Calculated properties

compound; space group; theory; result
rhombohedral FeSc7Br12; R-3, #148; r²SCAN+rVV10; "electron occupation of the 3d subshell per iron atom 7.0; band center ε_3d − E_VBM of occupied Fe states -1.58 eV; electron occupation of the 3d subshell per scandium atom 1.8; band center ε_3d − E_VBM of occupied Sc states -2.74 eV; electron occupation of the 4p subshell per bromine atom 5.4; band center ε_4p − E_VBM of occupied Br states -4.99 eV"
orthorhombic AcBrF2; Cmcm, #63; r²SCAN; "electron occupation of the 2p subshell per fluorine atom 5.4; band center ε_2p − E_VBM of occupied F states -3.79 eV"
AgInI4; I-4; r²SCAN+rVV10; "electron occupation of the 4d subshell per silver atom 9.9; band center ε_4d − E_VBM of occupied Ag states -2.62 eV; electron occupation of the 5s subshell per indium atom 1.1; band center ε_5s − E_VBM of occupied In states -6.00 eV; electron occupation of the 5p subshell per indium atom 1.6; electron occupation of the 5p subshell per iodine atom 5.3"
HgCdTeSe; R3m; r²SCAN+rVV10; "electron occupation of the 5p subshell per tellurium atom 4.9; centre of gravity of the occupied Te 5p states with respect to the Fermi energy -2.37 eV; electron occupation of the 4p subshell per selenium atom 5.1; centre of gravity of the occupied Se 4p states with respect to the Fermi energy -2.78 eV"
cubic Cs3Ca4F12; Im-3m, #229; r²SCAN; "electron occupation of the 5p subshell per cesium atom 5.9; centre of gravity of the occupied Cs 5p states with respect to the Fermi energy -4.12 eV; electron occupation of the 2p subshell per fluorine atom 5.8; centre of gravity of the occupied F 2p states with respect to the Fermi energy -0.68 eV"
cubic LiAgTe; F-43m, #216; r²SCAN; "electron occupation of the 4d subshell per silver atom 9.9; band center ε_4d − E_VBM of occupied Ag states -4.86 eV; electron occupation of the 5s subshell per tellurium atom 1.8; band center ε_5s − E_VBM of occupied Te states -11.53 eV; electron occupation of the 5p subshell per tellurium atom 4.9; band center ε_5p − E_VBM of occupied Te states -2.92 eV"
orthorhombic Sc4Pt7Si2; Pbam, #55; r²SCAN; "electron occupation of the 3d subshell per scandium atom 1.8; centre of gravity of the occupied Sc 3d states with respect to the Fermi energy -2.87 eV; electron occupation of the 5d subshell per platinum atom 9.0; centre of gravity of the occupied Pt 5d states with respect to the Fermi energy -3.92 eV; electron occupation of the 3p subshell per silicon atom 3.0; centre of gravity of the occupied Si 3p states with respect to the Fermi energy -4.65 eV"
monoclinic Co6Al19; C2/m, #12; r²SCAN; "electron occupation of the 3d subshell per cobalt atom 8.1; centre of gravity of the occupied Co 3d states with respect to the Fermi energy -2.22 eV; electron occupation of the 3p subshell per aluminum atom 2.2; centre of gravity of the occupied Al 3p states with respect to the Fermi energy -4.43 eV"
monoclinic Rb2CdZn2O4; C2/m, #12; r²SCAN; "electron occupation of the 2p subshell per oxygen atom 5.3; band center ε_2p − E_VBM of occupied O states -2.23 eV"
triclinic CuS2O6F2 (copper(II) fluorosulfate); P-1, #2; r²SCAN+U+rVV10; "electron occupation of the 2p subshell per fluorine atom 5.4; band center ε_2p − E_VBM of occupied F states -5.14 eV"
monoclinic Sr8IrIn2; C2/m, #12; r²SCAN; "electron occupation of the 5d subshell per iridium atom 8.8; centre of gravity of the occupied Ir 5d states with respect to the Fermi energy -1.67 eV; electron occupation of the 5s subshell per indium atom 1.7; centre of gravity of the occupied In 5s states with respect to the Fermi energy -5.05 eV; electron occupation of the 5p subshell per indium atom 3.7; centre of gravity of the occupied In 5p states with respect to the Fermi energy -0.91 eV"
HfNiZnAl; F-43m; r²SCAN; "electron occupation of the 3p subshell per aluminum atom 2.8; centre of gravity of the occupied Al 3p states with respect to the Fermi energy -3.93 eV"
monoclinic C13H9ClF5N; Pc, #7; r²SCAN+rVV10; "electron occupation of the 2p subshell per carbon atom 2.6; band center ε_2p − E_VBM of occupied C states -4.73 eV; electron occupation of the 1s subshell per hydrogen atom 0.6; band center ε_1s − E_VBM of occupied H states -5.28 eV; electron occupation of the 2p subshell per nitrogen atom 3.6; band center ε_2p − E_VBM of occupied N states -7.09 eV"
tetragonal KAlF4 (potassium aluminum tetrafluoride); P4/mmm, #123; r²SCAN; "electron occupation of the 3p subshell per potassium atom 6.0; band center ε_3p − E_VBM of occupied K states -9.70 eV; electron occupation of the 3p subshell per aluminum atom 0.5; band center ε_3p − E_VBM of occupied Al states -3.52 eV; electron occupation of the 2p subshell per fluorine atom 5.7; band center ε_2p − E_VBM of occupied F states -1.70 eV"
FeSb2F8; P-1; r²SCAN+U+rVV10; "electron occupation of the 3d subshell per iron atom 6.1; band center ε_3d − E_VBM of occupied Fe states -3.22 eV; electron occupation of the 5s subshell per antimony atom 1.7; band center ε_5s − E_VBM of occupied Sb states -6.74 eV; electron occupation of the 5p subshell per antimony atom 1.1; band center ε_5p − E_VBM of occupied Sb states -5.77 eV"
monoclinic Rb3AsO3S; P21/m, #11; r²SCAN; "electron occupation of the 2p subshell per oxygen atom 5.1; band center ε_2p − E_VBM of occupied O states -1.76 eV; electron occupation of the 3p subshell per sulfur atom 5.0; band center ε_3p − E_VBM of occupied S states -0.83 eV"
tetragonal CaIn4Ga2; P4/nbm, #125; r²SCAN; "electron occupation of the 4p subshell per gallium atom 2.5; centre of gravity of the occupied Ga 4p states with respect to the Fermi energy -3.24 eV"
rhombohedral Ca4PtAgAu2; R-3m, #166; r²SCAN; "electron occupation of the 5d subshell per platinum atom 9.5; centre of gravity of the occupied Pt 5d states with respect to the Fermi energy -2.83 eV; electron occupation of the 4d subshell per silver atom 9.9; centre of gravity of the occupied Ag 4d states with respect to the Fermi energy -5.16 eV; electron occupation of the 5d subshell per gold atom 9.8; centre of gravity of the occupied Au 5d states with respect to the Fermi energy -4.81 eV"
cubic K2PbUO6; Fm-3m, #225; r²SCAN; "electron occupation of the 6d subshell per uranium atom 1.8; band center ε_6d − E_VBM of occupied U states -2.86 eV; electron occupation of the 5f subshell per uranium atom 2.5; band center ε_5f − E_VBM of occupied U states -1.87 eV; electron occupation of the 2p subshell per oxygen atom 4.7; band center ε_2p − E_VBM of occupied O states -1.77 eV"
tetragonal KLi2AsS4; I-42m, #121; r²SCAN; "electron occupation of the 3p subshell per potassium atom 6.0; band center ε_3p − E_VBM of occupied K states -12.26 eV; electron occupation of the 4s subshell per arsenic atom 1.4; band center ε_4s − E_VBM of occupied As states -12.55 eV; electron occupation of the 4p subshell per arsenic atom 2.7; electron occupation of the 3p subshell per sulfur atom 4.9"
orthorhombic CeAm2O4; Pbam, #55; r²SCAN+U; "electron occupation of the 5f subshell per americium atom 6.5; centre of gravity of the occupied Am 5f states with respect to the Fermi energy -0.66 eV; electron occupation of the 2p subshell per oxygen atom 4.7; centre of gravity of the occupied O 2p states with respect to the Fermi energy -4.50 eV"
trigonal Ti4Ga2CN; P-3m1, #164; r²SCAN; "electron occupation of the 3d subshell per titanium atom 2.8; centre of gravity of the occupied Ti 3d states with respect to the Fermi energy -2.48 eV; electron occupation of the 4s subshell per gallium atom 1.2; centre of gravity of the occupied Ga 4s states with respect to the Fermi energy -6.13 eV; electron occupation of the 4p subshell per gallium atom 2.3; centre of gravity of the occupied Ga 4p states with respect to the Fermi energy -2.75 eV"
trigonal SbTe2; P-3m1, #164; r²SCAN+rVV10; "electron occupation of the 5s subshell per antimony atom 1.8; centre of gravity of the occupied Sb 5s states with respect to the Fermi energy -9.15 eV; electron occupation of the 5p subshell per antimony atom 2.8; electron occupation of the 5s subshell per tellurium atom 1.9; centre of gravity of the occupied Te 5s states with respect to the Fermi energy -10.87 eV; electron occupation of the 5p subshell per tellurium atom 4.2"
NiMnSe2; P-3m1; r²SCAN; "electron occupation of the 3d subshell per nickel atom 8.6; band center ε_3d − E_VBM of occupied Ni states -2.70 eV; electron occupation of the 3d subshell per manganese atom 5.4; band center ε_3d − E_VBM of occupied Mn states -3.40 eV; electron occupation of the 4p subshell per selenium atom 4.9; band center ε_4p − E_VBM of occupied Se states -3.83 eV"
rhombohedral Ba2MgIr; R3m, #160; r²SCAN+rVV10; "electron occupation of the 5p subshell per barium atom 6.0; centre of gravity of the occupied Ba 5p states with respect to the Fermi energy -14.07 eV; electron occupation of the 5d subshell per iridium atom 8.9; centre of gravity of the occupied Ir 5d states with respect to the Fermi energy -1.84 eV"
rhombohedral KNiP3O9; R3, #146; r²SCAN+U; "electron occupation of the 2p subshell per oxygen atom 5.0; band center ε_2p − E_VBM of occupied O states -3.15 eV"
orthorhombic LaGa4; Imma, #74; r²SCAN; "electron occupation of the 4p subshell per gallium atom 1.8; centre of gravity of the occupied Ga 4p states with respect to the Fermi energy -3.35 eV"
monoclinic Mg2Mn(PO4)2; P21/c, #14; r²SCAN+U; "electron occupation of the 3d subshell per manganese atom 5.2; band center ε_3d − E_VBM of occupied Mn states -1.95 eV; electron occupation of the 3p subshell per phosphorus atom 1.0; band center ε_3p − E_VBM of occupied P states -6.32 eV; electron occupation of the 2p subshell per oxygen atom 5.2; band center ε_2p − E_VBM of occupied O states -4.09 eV"
monoclinic Cu3Zn(P2O7)2; P21/c, #14; r²SCAN+U; "electron occupation of the 2p subshell per oxygen atom 5.1; band center ε_2p − E_VBM of occupied O states -3.15 eV"
monoclinic La6CN2; C2/m, #12; r²SCAN+rVV10; "electron occupation of the 2p subshell per nitrogen atom 3.8; centre of gravity of the occupied N 2p states with respect to the Fermi energy -3.36 eV"
Cs2CaCe2Se6; C2/m; r²SCAN+rVV10; "electron occupation of the 5p subshell per cesium atom 6.0; band center ε_5p − E_VBM of occupied Cs states -7.70 eV; electron occupation of the 5d subshell per cerium atom 2.1; electron occupation of the 4f subshell per cerium atom 1.0; band center ε_4f − E_VBM of occupied Ce states -0.38 eV; electron occupation of the 4p subshell per selenium atom 4.7"
tetragonal La2FeRh3As4; P-4m2, #115; r²SCAN; "electron occupation of the 5d subshell per lanthanum atom 2.2; centre of gravity of the occupied La 5d states with respect to the Fermi energy -2.82 eV; electron occupation of the 4f subshell per lanthanum atom 0.2; centre of gravity of the occupied La 4f states with respect to the Fermi energy -1.88 eV; electron occupation of the 3d subshell per iron atom 6.7; centre of gravity of the occupied Fe 3d states with respect to the Fermi energy -2.87 eV"